Calculated properties

Q: What does r2SCAN with half a core hole give for an O atom (neighbours Ga at 1.86 Å (which has 4 O), Ga at 1.90 Å (5 O), Ga at 2.02 Å (6 O)) in amorphous Ga2O3 (defect-free, quenched sample 8, 1 eV broadening, energy scale calibrated to ZnO's measured peak) (remark: such values missed their lab check; a learned potential made the glass)?
A: The onset of the O K-edge absorption (where the cross-section reaches 0.25 Mb) is 532.97 eV, the centroid of the O K-edge absorption (over 528 to 548 eV) is 539.13 eV, the peak energy of the O K-edge absorption (1st of 3 peaks) is 536.3 eV, the peak energy of the O K-edge absorption (2nd of 3 peaks) is 538.3 eV and the peak energy of the O K-edge absorption (3rd of 3 peaks) is 545.0 eV.

Q: What does LAK with a full core hole on r2SCAN geometries give for an O atom (neighbours Ga at 1.83 Å (which has 4 O), Ga at 1.89 Å (4 O), In at 2.16 Å (4 O)) in amorphous oxide of In and Ga in the atomic ratio 1:2 (undefected host, quenched structure no. 4, broadening width 1 eV, energies corrected to reproduce the experimental peak in ZnO) (remark: such values missed their lab check; a learned potential made the glass)?
A: The onset of the O K-edge absorption (where the cross-section reaches 0.25 Mb) is 532.54 eV, the centroid of the O K-edge absorption (over 528 to 548 eV) is 538.25 eV, the peak energy of the O K-edge absorption (1st of 3 peaks) is 534.5 eV, the peak energy of the O K-edge absorption (2nd of 3 peaks) is 536.6 eV and the peak energy of the O K-edge absorption (3rd of 3 peaks) is 543.3 eV.

Q: What does r2SCAN with a full core hole give for an O atom (neighbours Zn at 1.85 Å (which has 4 O), Zn at 1.88 Å (4 O), Zn at 1.89 Å (4 O)) in amorphous oxide of Ga and Zn in the atomic ratio 1:2 (undefected host, quenched structure no. 7, broadening width 1 eV, energies corrected to reproduce the experimental peak in ZnO) (remark: such values missed their lab check; a learned potential made the glass)?
A: The onset of the O K-edge absorption (where the cross-section reaches 0.25 Mb) is 531.52 eV, the centroid of the O K-edge absorption (over 528 to 548 eV) is 538.80 eV, the peak energy of the O K-edge absorption (1st of 3 peaks) is 534.5 eV, the peak energy of the O K-edge absorption (2nd of 3 peaks) is 537.5 eV and the peak energy of the O K-edge absorption (3rd of 3 peaks) is 545.8 eV.

Q: What does r2SCAN with half a core hole give for an O atom (neighbours Ga at 1.91 Å (which has 4 O), In at 2.21 Å (6 O), In at 2.21 Å (5 O), In at 2.25 Å (5 O)) in amorphous oxide of In and Ga in the atomic ratio 3:1 (undefected host, quenched structure no. 8, broadening width 1 eV, energies corrected to reproduce the experimental peak in ZnO) (remark: such values missed their lab check; a learned potential made the glass)?
A: The onset of the O K-edge absorption (where the cross-section reaches 0.25 Mb) is 531.75 eV, the centroid of the O K-edge absorption (over 528 to 548 eV) is 538.70 eV, the peak energy of the O K-edge absorption (1st of 2 peaks) is 534.6 eV and the peak energy of the O K-edge absorption (2nd of 2 peaks) is 538.6 eV.

Q: What does r2SCAN with a full core hole give for an O atom (neighbours Ga at 1.87 Å (which has 3 O), Ga at 1.88 Å (5 O), Ga at 1.98 Å (5 O); 3.06 Å from the defect) at an O vacancy (charge 0; the missing O was bonded to 3 Ga; nearest metals Ga at 1.4 Å, Ga at 1.6 Å, Ga at 2.0 Å, Zn at 3.4 Å and Ga at 3.5 Å) in amorphous oxide of Ga and Zn in the atomic ratio 2:1 (broadening = 1 eV, energy calibrated to expt. ZnO peak) (remark: such values missed their lab check; a learned potential made the glass)?
A: The onset of the O K-edge absorption (where the cross-section reaches 0.25 Mb) is 531.91 eV, the centroid of the O K-edge absorption (over 528 to 548 eV) is 539.09 eV, the peak energy of the O K-edge absorption (1st of 5 peaks) is 533.8 eV, the peak energy of the O K-edge absorption (2nd of 5 peaks) is 536.5 eV, the peak energy of the O K-edge absorption (3rd of 5 peaks) is 538.3 eV and the peak energy of the O K-edge absorption (4th of 5 peaks) is 540.7 eV.

Task: estimate the r2SCAN with half a core hole result for an O atom (neighbours Zn at 2.00 Å (which has 4 O), In at 2.09 Å (5 O), In at 2.21 Å (6 O), Zn at 2.33 Å (5 O)) in amorphous oxide of In and Zn in the atomic ratio 1:2 (undefected host, quenched structure no. 1, broadening width 1 eV, energies corrected to reproduce the experimental peak in ZnO) (remark: such values missed their lab check; a learned potential made the glass).
Answer: onset of the O K-edge absorption (where the cross-section reaches 0.25 Mb) 531.09 eV, centroid of the O K-edge absorption (over 528 to 548 eV) 538.40 eV, peak energy of the O K-edge absorption (1st of 4 peaks) 534.0 eV, peak energy of the O K-edge absorption (2nd of 4 peaks) 537.4 eV, peak energy of the O K-edge absorption (3rd of 4 peaks) 539.6 eV and peak energy of the O K-edge absorption (4th of 4 peaks) 545.6 eV

Task: estimate the r2SCAN with a full core hole result for an O atom (neighbours Ga at 1.83 Å (which has 4 O), Zn at 2.04 Å (4 O), In at 2.13 Å (5 O), Zn at 2.32 Å (4 O); 2.01 Å from the defect) at an O vacancy (charge +2; the missing O was bonded to 1 In, 1 Ga and 2 Zn; nearest metals Zn at 1.9 Å, In at 2.4 Å, Zn at 2.8 Å, Ga at 2.8 Å and Ga at 3.6 Å) in a-In–Ga–Zn–O with cation ratio In:Ga:Zn = 2:1:1 (broadening = 1 eV, energy calibrated to expt. ZnO peak) (remark: such values missed their lab check; a learned potential made the glass; includes a lasting rearrangement of the glass).
Answer: onset of the O K-edge absorption (where the cross-section reaches 0.25 Mb) 532.26 eV, centroid of the O K-edge absorption (over 528 to 548 eV) 538.39 eV and peak energy of the O K-edge absorption (the only peak) 535.3 eV

Task: estimate the r2SCAN with a full core hole result for an O atom (neighbours Zn at 1.96 Å (which has 4 O), In at 2.02 Å (4 O), In at 2.08 Å (5 O)) in a-In–Ga–Zn–O with cation ratio In:Ga:Zn = 2:3:1 (undefected host, quenched structure no. 7, broadening width 1 eV, energies corrected to reproduce the experimental peak in ZnO) (remark: such values missed their lab check; a learned potential made the glass).
Answer: onset of the O K-edge absorption (where the cross-section reaches 0.25 Mb) 531.54 eV, centroid of the O K-edge absorption (over 528 to 548 eV) 538.41 eV, peak energy of the O K-edge absorption (1st of 5 peaks) 533.0 eV, peak energy of the O K-edge absorption (2nd of 5 peaks) 535.4 eV, peak energy of the O K-edge absorption (3rd of 5 peaks) 537.4 eV and peak energy of the O K-edge absorption (4th of 5 peaks) 541.2 eV